Q: What does ωB97M-V//ωB97X-D3(BJ) give for the association complex formed by RhF6 and BCl3 in the gas phase before they exchange ligands to yield RhClF5 and BCl2F (quartet electronic state) (remark: not checked against measurements)?
A: The enthalpy at 298 K relative to the separated reactants is -126.2 kJ/mol.

Q: What does r2SCAN-D4//ωB97X-D3(BJ) give for a gas-phase ligand-exchange intermediate (reactants MoHF5 + BH3, products MoH2F4 + BH2F) (singlet state, off-pathway, with both old and new bonds present) (remark: not checked against measurements)?
A: The enthalpy at 298 K relative to the separated reactants is -79.8 kJ/mol.

Task: estimate the PBE0-D3(BJ)//ωB97X-D3(BJ) result for the reactant complex of the gas-phase protolysis Ti(OH)I3 + H2O → Ti(OH)2I2 + HI (singlet) (remark: not checked against measurements; a structure keeps a stray imaginary mode).
Answer: enthalpy at 298 K relative to the separated reactants -37.1 kJ/mol

Q: What does r2SCAN-D4//ωB97X-D3(BJ) give for the prereactive complex in the gas-phase abstraction reaction of Nb(CH3O)5 with CH3 forming Nb(CH3O)4(HCHO) and CH4 (S = 1/2) (remark: not checked against measurements)?
A: The enthalpy at 298 K relative to the separated reactants is -6.8 kJ/mol.

Task: estimate the ωB97M-V//ωB97X-D3(BJ) result for the reactant complex of the gas-phase oxidative addition RhCp(CO) + PH3 → RhH(PH2)Cp(CO) (singlet) (remark: not checked against measurements).
Answer: enthalpy at 298 K relative to the separated reactants -187.8 kJ/mol

Q: What does r2SCAN-D4//ωB97X-D3(BJ) give for the complex of Al(N(CH3)2)2Br with HN(CH3)2 formed in the gas-phase protolysis of Al(N(CH3)2)3 by HBr (multiplicity: singlet) (remark: not checked against measurements)?
A: The enthalpy at 298 K relative to the separated reactants is -207.1 kJ/mol.

Task: estimate the ωB97M-V//ωB97X-D3(BJ) result for the reactant complex of the gas-phase abstraction Ru(C2H5)Cp(CO)2 + O → Ru(C2H4)Cp(CO)2 + OH (total spin 1) (remark: not checked against measurements).
Answer: enthalpy at 298 K relative to the separated reactants -33.5 kJ/mol

Task: estimate the ωB97M-V//ωB97X-D3(BJ) result for the product complex of the gas-phase ligand exchange Co(acac)2 + Si2H6 → CoH(acac) + CH3C(O)CHC(CH3)OSiH2SiH3 (quartet; acac: acetylacetonate) (remark: not checked against measurements).
Answer: enthalpy at 298 K relative to the separated reactants 67.7 kJ/mol

Q: What does r2SCAN-D4//ωB97X-D3(BJ) give for the reactant complex of the gas-phase protolysis Al(CH3)2Cl + HN(CH3)2 → Al(N(CH3)2)(CH3)Cl + CH4 (singlet) (remark: not checked against measurements)?
A: The enthalpy at 298 K relative to the separated reactants is -135.4 kJ/mol.

Q: What does PW6B95-D3(BJ)//ωB97X-D3(BJ) give for the product complex of the gas-phase ligand exchange Mo((CH3)3CN)2(N(CH3)2)2 + AlH3 → MoH((CH3)3CN)2(N(CH3)2) + AlH2(N(CH3)2) (singlet) (remark: not checked against measurements)?
A: The enthalpy at 298 K relative to the separated reactants is -208.9 kJ/mol.

Task: estimate the ωB97M-V//ωB97X-D3(BJ) result for an intermediate of the gas-phase silylation Rh(hfac)(CO)2 + SiHCl3 → Rh(SiCl3)(CO)2 + Hhfac (singlet, whose only reacting bonds are the old Rh-O and the new Rh-Si; Hhfac: hexafluoroacetylacetone (enol), hfac: hexafluoroacetylacetonate) (remark: not checked against measurements).
Answer: enthalpy at 298 K relative to the separated reactants -12.6 kJ/mol

Q: What does PW6B95-D3(BJ)//ωB97X-D3(BJ) give for the encounter complex in the gas-phase protolytic reaction of Hf(CH3O)4 with CH3CH2OH yielding Hf(CH3CH2O)(CH3O)3 and CH3OH (multiplicity: singlet) (remark: not checked against measurements)?
A: The enthalpy at 298 K relative to the separated reactants is -49.6 kJ/mol.

Q: What does r2SCAN-D4//ωB97X-D3(BJ) give for the pre-reaction complex for the gas-phase abstraction reaction RhH(CO)4 + Br → Rh(CO)4 + HBr (S = 1/2) (remark: not checked against measurements)?
A: The enthalpy at 298 K relative to the separated reactants is -73.4 kJ/mol.

Task: estimate the PW6B95-D3(BJ)//ωB97X-D3(BJ) result for the reactant complex of the gas-phase oxidative addition MoHCp(CO)2 + SiH2Cl2 → MoH(SiH2Cl)CpCl(CO)2 (multiplicity: singlet) (remark: not checked against measurements).
Answer: enthalpy at 298 K relative to the separated reactants -165.5 kJ/mol

Q: What does PW6B95-D3(BJ)//ωB97X-D3(BJ) give for the encounter complex in the gas-phase protolytic reaction of In(NH2)2Cl with NH3 yielding In(NH2)3 and HCl (multiplicity: singlet) (remark: not checked against measurements)?
A: The enthalpy at 298 K relative to the separated reactants is -80.5 kJ/mol.

Q: What does PBE0-D3(BJ)//ωB97X-D3(BJ) give for the reactant complex of the gas-phase reaction MoO2(acac)2 + cyclo[NHSiH2NHSiH2] → MoO(cyclo[NSiH2NHSiH2])(acac)2(OH) (singlet; second reactant: a molecular model of a silazane ring of two Si; surface modeled: silicon nitride; acac: acetylacetonate) (remark: not checked against measurements; a structure keeps a stray imaginary mode)?
A: The enthalpy at 298 K relative to the separated reactants is -34.8 kJ/mol.

Q: What does ωB97M-V//ωB97X-D3(BJ) give for the product complex of the gas-phase abstraction MoCl5 + GeH3 → MoCl4 + GeH3Cl (triplet) (remark: not checked against measurements)?
A: The enthalpy at 298 K relative to the separated reactants is -279.4 kJ/mol.

Q: What does PBE0-D3(BJ)//ωB97X-D3(BJ) give for the product complex of the gas-phase ligand exchange Ir(Me-amd)(CO)2 + Zn(C2H5)2 → Ir(C2H5)(CO)2 + Zn(Me-amd)(C2H5) (singlet; Me-amd: N,N'-dimethylacetamidinate) (remark: not checked against measurements)?
A: The enthalpy at 298 K relative to the separated reactants is -121.8 kJ/mol.

Q: What does ωB97M-V//ωB97X-D3(BJ) give for the association complex formed by W(CH3)F5 and Al(CH3)3 in the gas phase before they exchange ligands to yield W(CH3)2F4 and Al(CH3)2F (multiplicity: singlet) (remark: not checked against measurements)?
A: The enthalpy at 298 K relative to the separated reactants is -29.4 kJ/mol.

Task: estimate the ωB97M-V//ωB97X-D3(BJ) result for the encounter complex in the gas-phase protolytic reaction of MoO2F2 with H2O2 yielding MoO2(OOH)F and HF (multiplicity: singlet) (remark: not checked against measurements).
Answer: enthalpy at 298 K relative to the separated reactants -45.6 kJ/mol

Task: estimate the r2SCAN-D4//ωB97X-D3(BJ) result for the post-reactive complex for In(CH3)3 + SiF4 → In(CH3)2F + SiF3CH3 (ligand exchange, gas phase) (multiplicity: singlet) (remark: not checked against measurements).
Answer: enthalpy at 298 K relative to the separated reactants -50.0 kJ/mol

Q: What does r2SCAN-D4//ωB97X-D3(BJ) give for the reactant complex of the gas-phase ligand exchange InHCl2 + BH3 → InH2Cl + BH2Cl (singlet) (remark: not checked against measurements)?
A: The enthalpy at 298 K relative to the separated reactants is -109.5 kJ/mol.

Q: What does ωB97M-V//ωB97X-D3(BJ) give for the pre-reaction complex for the gas-phase abstraction reaction Zn(CH3)2 + Cl → Zn(CH2)(CH3) + HCl (S = 1/2) (remark: not checked against measurements)?
A: The enthalpy at 298 K relative to the separated reactants is -163.3 kJ/mol.

Q: What does PW6B95-D3(BJ)//ωB97X-D3(BJ) give for the reactant complex of the gas-phase abstraction Rh(EtCp)(cod) + OH → Rh(cyclo[CH2CH2CHCHCH2CHCHCH])(EtCp) + H2O (doublet; cod: 1,5-cyclooctadiene) (remark: not checked against measurements)?
A: The enthalpy at 298 K relative to the separated reactants is -73.4 kJ/mol.